DFT results

| Crystal | Space group | Functional | Remark | Result |
|---|---|---|---|---|
| cubic NbN(100) on a Ba2TiO4(001) substrate | - | r²SCAN+rVV10 with HSE06 band edges | this method failed a lab check: a barrier's change between two metals on one substrate | n-type Schottky barrier 2.06 eV; p-type Schottky barrier 3.70 eV |
| WSi2/SiGe(001) stack | - | r2SCAN | - | interfacial energy 1.67 J/m2 |
| BiOCl/Mo0.25W0.75S2 heterobilayer | - | r²SCAN+rVV10 | - | binding energy between the layers 14.1 meV/Å²; d_int 3.32 Å; interfacial dipole step ΔV -0.0622 eV |
| Rb2PtC2(10-10) on ZnO(11-20) | - | r²SCAN+rVV10 | - | work of separation W_sep 0.707 J/m2; minimum distance across the interface d_min 2.63 Å; interface dipole barrier -2.90 eV |
| P3121 GaPO4(0001) on R-3 ZnPdF6(0001) | - | r²SCAN+rVV10 | - | work of separation W_sep 1.92 J/m2; minimum distance across the interface d_min 1.88 Å; interface dipole barrier 1.15 eV |
| AgCl(100) on WSe2(0001) | - | r²SCAN+rVV10 | - | work of separation W_sep 0.448 J/m2; minimum distance across the interface d_min 3.25 Å; interface dipole barrier 0.606 eV |
| In(101) on ThIr5(0001) | - | r²SCAN+rVV10 | - | work of separation W_sep 3.68 J/m2; minimum distance across the interface d_min 2.70 Å; contact potential difference V_CPD -1.49 eV |
| Zn0.1875Cd0.8125Te/Zn0.3125Cd0.6875Te on CdTe(001) | - | HSE06 + SOC | - | conduction band step from Zn0.1875Cd0.8125Te to Zn0.3125Cd0.6875Te 0.0461 eV; valence band step from Zn0.3125Cd0.6875Te to Zn0.1875Cd0.8125Te -0.0432 eV; calculated bandgap of Zn0.1875Cd0.8125Te 1.28 eV; calculated bandgap of Zn0.3125Cd0.6875Te 1.29 eV |
| Cu(111) on Ti-ended Ti2SnC(0001) (211 MAX structure) | - | r²SCAN+rVV10 | - | work of separation W_sep 4.13 J/m2; effective work of adhesion min(W_sep, 2γ_metal) 3.71 J/m2; contact angle (CA) 0 °; metal–substrate distance 2.25 Å |
| SnSb2Te4/MoSi2N4 heterobilayer | - | r²SCAN+rVV10 | - | binding energy between the layers 16.3 meV/Å²; d_int 3.54 Å; interfacial dipole step ΔV 0.152 eV |
| Fm-3m Pd(100) on Cmcm TaB(111) | - | r²SCAN+rVV10 | - | work of separation W_sep 4.96 J/m2; minimum distance across the interface d_min 2.08 Å; contact potential difference V_CPD 0.781 eV |
| Cu3Sn(100) on KO(111) | - | r²SCAN+rVV10 | this method failed a lab check: work of separation | work of separation W_sep 0.444 J/m2 |
| amorphous HfO2/V3Hf interface | - | r2SCAN | a learned potential made the glass | electrode work function (WF) after interface cleavage 3.68 eV; unrelaxed work of adhesion 3.90 J/m2 |
| V(100) on VN(100) | - | r²SCAN+rVV10 | - | work of separation W_sep 5.24 J/m2; minimum distance across the interface d_min 1.89 Å; contact potential difference V_CPD 0.303 eV |
| Pm-3m SrMg(100) on P-6m2 MoP(10-11) | - | r²SCAN+rVV10 | - | work of separation W_sep 2.64 J/m2; minimum distance across the interface d_min 2.49 Å; contact potential difference V_CPD -1.03 eV |
| MgF2(101)/CdCN2(01-12) stack | - | r²SCAN+rVV10 with HSE06 band edges | - | valence band step from CdCN2 to MgF2 -4.16 eV; conduction band step from CdCN2 to MgF2 1.87 eV |
| Sc6Os7Al16 | Fm-3m | r2SCAN | - | net spin moment 0.00 μB per atom |
| Zn0.5Cd0.5Se/Cd0.625Mg0.375S0.5625Se0.4375 on InP(001) | - | HSE06 + SOC | - | conduction band step from Zn0.5Cd0.5Se to Cd0.625Mg0.375S0.5625Se0.4375 0.153 eV; valence band step from Cd0.625Mg0.375S0.5625Se0.4375 to Zn0.5Cd0.5Se 0.535 eV; calculated bandgap of Zn0.5Cd0.5Se 1.75 eV; calculated bandgap of Cd0.625Mg0.375S0.5625Se0.4375 2.44 eV |
| YNiSb(110)/Xe(110) stack | - | r²SCAN+rVV10 with HSE06 band edges | - | valence band step from Xe to YNiSb 5.19 eV; conduction band step from Xe to YNiSb -1.37 eV |
| SnSb2Te4(0001)/RbCaF3(100) stack | - | r²SCAN+rVV10 with HSE06 band edges | - | valence band step from RbCaF3 to SnSb2Te4 3.46 eV; conduction band step from RbCaF3 to SnSb2Te4 -5.04 eV |
| C2/m Ni3Sn4(001) on F-43m BAs(110) | - | r²SCAN+rVV10 | - | minimum distance across the interface d_min 2.08 Å; interface dipole barrier -0.641 eV |
| NiSc on amorphous SiO2 | - | r2SCAN | a learned potential made the glass | effective workfunction Φ_eff 3.35 eV; electrode work function (WF) after interface cleavage 2.99 eV; unrelaxed work of adhesion 2.29 J/m2 |
| I4/mmm In(110) on Pbca HfO2(010), fit 2 | - | r²SCAN+rVV10 with HSE06 band edges | this method failed a lab check: a barrier's change between two metals on one substrate | n-type Schottky barrier 1.44 eV; p-type Schottky barrier 4.57 eV |
| GaAs0.125Sb0.875/Al0.25Ga0.75As0.5Sb0.5 on InAs0.4375P0.5625(001) | - | HSE06 + SOC | - | conduction band step from GaAs0.125Sb0.875 to Al0.25Ga0.75As0.5Sb0.5 -0.0822 eV; valence band step from Al0.25Ga0.75As0.5Sb0.5 to GaAs0.125Sb0.875 0.349 eV; calculated bandgap of GaAs0.125Sb0.875 0.630 eV; calculated bandgap of Al0.25Ga0.75As0.5Sb0.5 0.897 eV |
| CaC2 | I4/mmm | an optimally tuned hybrid | - | calculated band gap 3.81 eV |
| cubic ZnS(100)/ZnGa2S4(100) stack | - | r²SCAN+rVV10 with HSE06 band edges | - | valence band step from ZnGa2S4 to ZnS 0.212 eV; conduction band step from ZnGa2S4 to ZnS 0.0430 eV |
| Sn(100)/LiTaO3(11−20) interface | - | r²SCAN+rVV10 | - | metal–substrate distance 2.16 Å |
| V(110) on Fe2B(101), coincidence cell 2 | - | r²SCAN+rVV10 | - | work of separation W_sep 5.13 J/m2; minimum distance across the interface d_min 2.22 Å; contact potential difference V_CPD 0.728 eV |
| RbAgO(110) on CaF2(110) | - | r²SCAN+rVV10 | - | work of separation W_sep 0.769 J/m2; minimum distance across the interface d_min 2.34 Å; interface dipole barrier -1.03 eV |
| P21/c Ca3WO6(010) on P42/mnm SnO2(100), fit 2 | - | r²SCAN+rVV10 with HSE06 band edges | - | valence band step from SnO2 to Ca3WO6 -0.445 eV; conduction band step from SnO2 to Ca3WO6 1.32 eV |
| Au(111) on ZnSiAs2(110), coincidence cell 2 | - | r²SCAN+rVV10 | this method failed a lab check: work of separation | work of separation W_sep 1.37 J/m2 |
| YSb/GaAs(110) stack | - | r²SCAN with HSE06 band edges | this method failed a lab check: a barrier's change between two contacts on one III–V crystal; this method failed a lab check: a barrier's change between two nitrides or other such compounds on Si or Ge | n-type Schottky barrier 0.710 eV; p-type Schottky barrier 0.515 eV |